First-principles data

[HSE06@PBE] orthorhombic HfSnSi₂O₈ [Pmmm, No. 47]: calculated E_g = 3.64 eV
[HSE06@PBE] YLuAl2O6 [R3]: calculated E_g = 7.08 eV
[DFT (LDA)] hexagonal La2O3 [P-3m1], +1.5% biaxial strain in the (0001) plane: calculated E_g = 3.59 eV; vs experimental value: unstrained La2O3 (P-3m1): band gap = 6.0 eV (approximate)
[PBE0] cubic Ti₂Sc₂O₇ [Fd-3m, No. 227], lattice fixed to that of Yb₂Ti₂O₇: calculated E_g = 4.68 eV
[GW (G₀W₀@PBE)] cubic BTO, -2.4% uniaxial deformation along [111]: calculated E_g = 3.02 eV; vs experimental value: unstrained BaTiO3 (Pm-3m): band gap = 3.41 eV (thermal gap from high-temperature equilibrium conductivity (above 600 C), conductivity minimum vs PO2)
[DFT-HSE06] tetragonal LiInO [P-42m, No. 111]: calculated E_g = 0.00 eV
[HSE06@PBE] ilmenite-type LN: calculated E_g = 5.87 eV; vs experimental value: LiNbO3 (trigonal, R3c): band gap = 4.0 eV
[LAK] Ba2NbSnO6 [P4/mmm]: calculated E_g = 0.00 eV